Q: What does HSE06 give for Si diffusion via the O–Si⁴⁺–O path around site 18 in model A of a thick SiO2/Si(001) interface (∠Si–O–Si = 136° and 129°, strain ε = +0.7%)?
A: The defect formation energy E_form, taking the atom in crystalline silicon as the reference is 4.11 eV, the final-state energy relative to the initial state of the hop is 0.820 eV and the migration energy barrier is 1.14 eV.